compound & space group & case & functional & remark & result \\
\hline
LaRu$_2$Si (001) surface & No. 141 & - & RPBE & on the La side of (001), next to La and Ru & dissociation barrier of adsorbed N$_2$ (RPBE) 0.77 eV; DFT-RPBE energy of side-by-side N$_2$ dissociation products -0.99 eV; RPBE energy of the N$_2$ dissociation transition state relative to the gas-phase molecule and clean surface 0.11 eV \\
GaRbSe$_3$ & No. 12 & - & r2SCAN+rVV10 & - & volume per atom 30.8 Å³ per atom \\
CaLu2O4 & Pnma & - & an estimate of Ce³⁺'s light (r2SCAN+U ΔSCF and a learned potential's force constants, scaled to measurement) & - & estimated E$_{em}$ (Ce³⁺, 5d→4f) 2.47 eV \\
KPtSn & Pnma & (101) surface & DFT (r2SCAN) & on (101), C next to K and Pt, O to K, Pt and Sn & activation barrier E$_a$ for dissociative adsorption of CO$_2$(g) calculated with the r2SCAN functional 0.34 eV; ΔE‡_diss(CO$_2$*, r²SCAN) 1.75 eV; CO$_2$ dissociation TS energy (r2SCAN) 0.34 eV \\
La$_2$Mo$_3$S$_{12}$ (101) surface & No. 113 & - & DFT (r2SCAN) & - & IP 6.09 eV \\
Au$_8$Mg$_6$ReSc$_3$Sn$_9$ & No. 44 & - & DFT (r2SCAN) & - & E$_{form}$ -0.48 eV per atom \\
Hf$_3$O$_8$Si & No. 121 & - & an optimally tuned hybrid (PBE-based, with a spin-orbit correction) & - & offset of the lowest direct gap above the band gap, calculated with the optimally tuned hybrid 0.23 eV \\
As$_2$La (111) surface & No. 14 & - & DFT (PBEsol) & - & surface formation energy 0.72 J m⁻² \\